{"formula": "single gas-phase pair of neutral Mo and Cs atoms", "case": "lowest electronic state found, positive if the Cs end is positive", "xc": "scalar-relativistic r2SCAN", "dipole moment (0.8 Å apart) [D]": 2.91, "dipole moment (0.9 Å apart) [D]": 3.47, "dipole moment (1 Å apart) [D]": 3.31, "dipole moment (1.1 Å apart) [D]": 2.40, "dipole moment (1.2 Å apart) [D]": 1.27, "dipole moment (1.3 Å apart) [D]": 0.15}
{"formula": "single gas-phase pair of neutral Ag and Cs atoms", "case": "lowest electronic state found, positive if the Cs end is positive", "xc": "scalar-relativistic r2SCAN", "dipole moment (2.4 Å apart) [D]": 7.32, "dipole moment (2.6 Å apart) [D]": 7.73}
{"formula": "gaseous AlH3(PMe3)", "case": "name: trihydrido(trimethylphosphine)aluminium", "xc": "ωB97M-V without VV10//ωB97X-D3(BJ)", "dipole moment [D]": 5.95}
{"formula": "gaseous Ge2H6S (SMILES [GeH3][S][GeH3])", "case": "from the crystal with space group Pbcn, 8 formula units per primitive cell, hypothetical packing copied from the Si analogue", "xc": "rev-vdW-DF2", "dipole moment [D]": 1.21, "lowest harmonic wavenumber [cm-1]": 61, "mean Ge-S bond length [Å]": 2.234}
{"formula": "gaseous Mo(iBu)F5", "xc": "PBE0-D3(BJ)", "dipole moment [D]": 3.97, "HOMO energy [eV]": -8.68, "calculated HOMO-LUMO gap [eV]": 4.28, "zero-point energy [kJ/mol]": 354.5, "standard entropy at 298 K [J/(mol K)]": 457, "harmonic wavenumber of the strongest infrared band [cm-1]": 701}
{"formula": "gaseous TiCl3I", "xc": "PBE0-D3(BJ)", "dipole moment [D]": 0.46, "HOMO energy [eV]": -8.39, "calculated HOMO-LUMO gap [eV]": 4.71, "zero-point energy [kJ/mol]": 13.6, "standard entropy at 298 K [J/(mol K)]": 380, "harmonic wavenumber of the strongest infrared band [cm-1]": 506}
{"formula": "gaseous CoCp(CO)(NMe3)", "xc": "PBE0-D3(BJ)", "remark": "a ground state's spin is unsure", "dipole moment [D]": 4.35, "HOMO energy [eV]": -4.87, "calculated HOMO-LUMO gap [eV]": 4.13, "zero-point energy [kJ/mol]": 562.0, "standard entropy at 298 K [J/(mol K)]": 502, "harmonic wavenumber of the strongest infrared band [cm-1]": 2070}
{"formula": "gaseous GaH2(SH)", "xc": "PBE0-D3(BJ)", "dipole moment [D]": 1.17, "HOMO energy [eV]": -7.73, "calculated HOMO-LUMO gap [eV]": 6.21, "zero-point energy [kJ/mol]": 60.1, "standard entropy at 298 K [J/(mol K)]": 278, "harmonic wavenumber of the strongest infrared band [cm-1]": 2029}
{"formula": "gaseous Sn(C12H26N2) (C12H26N2 has SMILES CC([N-]C(C)(C)C)C(C)[N-]C(C)(C)C)", "case": "from the crystal with space group P21/c, 8 formula units per primitive cell", "xc": "rev-vdW-DF2", "dipole moment [D]": 0.35, "mean Sn-N bond length [Å]": 2.075}
{"formula": "gaseous Al(CH3CH(CH2)CH3)2Br", "xc": "PBE0-D3(BJ)", "dipole moment [D]": 1.99, "HOMO energy [eV]": -7.23, "calculated HOMO-LUMO gap [eV]": 6.50, "zero-point energy [kJ/mol]": 639.1, "standard entropy at 298 K [J/(mol K)]": 511}
{"formula": "an isolated pair of neutral Y and Cs atoms", "case": "lowest electronic state found, positive if the Cs end is positive", "xc": "scalar-relativistic r2SCAN", "dipole moment (1.4 Å apart) [D]": 0.05, "dipole moment (1.5 Å apart) [D]": -0.21, "dipole moment (1.6 Å apart) [D]": 0.10, "dipole moment (1.8 Å apart) [D]": 0.79, "dipole moment (2 Å apart) [D]": 1.63, "dipole moment (2.2 Å apart) [D]": 2.57}
{"formula": "gaseous PtF", "xc": "PBE0-D3(BJ)", "dipole moment [D]": 3.56, "HOMO energy [eV]": -7.53, "calculated HOMO-LUMO gap [eV]": 3.17, "zero-point energy [kJ/mol]": 3.7, "standard entropy at 298 K [J/(mol K)]": 247, "harmonic wavenumber of the strongest infrared band [cm-1]": 614}
{"formula": "gaseous SiMe3(NC4H8)", "case": "name: trimethyl(pyrrolidino)silane", "xc": "ωB97M-V without VV10//ωB97X-D3(BJ)", "dipole moment [D]": 0.35}
{"formula": "gaseous B(NEtMe)3", "xc": "PBE0-D3(BJ)", "dipole moment [D]": 0.03, "HOMO energy [eV]": -5.83, "calculated HOMO-LUMO gap [eV]": 5.58, "zero-point energy [kJ/mol]": 891.3, "standard entropy at 298 K [J/(mol K)]": 534, "harmonic wavenumber of the strongest infrared band [cm-1]": 1467}
{"formula": "gaseous Ta(C2H5)I4", "xc": "ωB97X-D3(BJ)", "dipole moment [D]": 1.39}
{"formula": "gaseous SnH3Me", "case": "name: trihydrido(methyl)tin", "xc": "ωB97M-V without VV10//ωB97X-D3(BJ)", "dipole moment [D]": 0.74}
{"formula": "gaseous SnF(OH)3", "xc": "PBE0-D3(BJ)", "dipole moment [D]": 1.23, "HOMO energy [eV]": -9.54, "calculated HOMO-LUMO gap [eV]": 7.35, "zero-point energy [kJ/mol]": 108.7, "standard entropy at 298 K [J/(mol K)]": 388, "harmonic wavenumber of the strongest infrared band [cm-1]": 3892}
{"formula": "gaseous CH3I", "xc": "PBE0-D3(BJ)", "dipole moment [D]": 1.72, "HOMO energy [eV]": -7.31, "calculated HOMO-LUMO gap [eV]": 6.37, "zero-point energy [kJ/mol]": 96.2, "standard entropy at 298 K [J/(mol K)]": 253, "harmonic wavenumber of the strongest infrared band [cm-1]": 1278}
{"formula": "gaseous Rh(nbd)(C5H5)", "case": "from the crystal with space group C2/c, 8 formula units per primitive cell, hypothetical packing copied from the Co analogue, an ordered model of a disordered crystal", "xc": "rev-vdW-DF2", "dipole moment [D]": 0.38, "mean Rh-C bond length [Å]": 2.196}
{"formula": "gaseous HfMeF2", "case": "name: difluoro(methyl)hafnium", "xc": "ωB97M-V without VV10//ωB97X-D3(BJ)", "dipole moment [D]": 1.22}
{"formula": "single gas-phase pair of neutral Li and Cs atoms", "case": "lowest electronic state found, positive if the Cs end is positive", "xc": "scalar-relativistic r2SCAN", "dipole moment (0.1 Å apart) [D]": 2.77, "dipole moment (0.125 Å apart) [D]": 0.69, "dipole moment (0.15 Å apart) [D]": 1.10, "dipole moment (0.2 Å apart) [D]": 1.43, "dipole moment (0.25 Å apart) [D]": 1.57, "dipole moment (0.3 Å apart) [D]": 1.79}
{"formula": "gaseous Ge(NCO)4", "xc": "PBE0-D3(BJ)", "dipole moment [D]": 0.02, "HOMO energy [eV]": -9.33, "calculated HOMO-LUMO gap [eV]": 7.86, "zero-point energy [kJ/mol]": 145.4, "standard entropy at 298 K [J/(mol K)]": 506, "harmonic wavenumber of the strongest infrared band [cm-1]": 2355}
{"formula": "single gas-phase pair of neutral W and Hg atoms", "case": "lowest electronic state found, positive if the Hg end is positive", "xc": "scalar-relativistic r2SCAN", "dipole moment (2.8 Å apart) [D]": -0.23}
{"formula": "gaseous MoCp2H2", "xc": "PBE0-D3(BJ)", "dipole moment [D]": 1.26, "HOMO energy [eV]": -4.93, "calculated HOMO-LUMO gap [eV]": 4.60, "zero-point energy [kJ/mol]": 487.4, "standard entropy at 298 K [J/(mol K)]": 386, "harmonic wavenumber of the strongest infrared band [cm-1]": 775}